Calculated properties

According to DFT-HSE06, La on Hf's site next to La on Hf's site in monoclinic HfO2 (space group P21/c) has a net spin moment (charge -2) of 0 μB.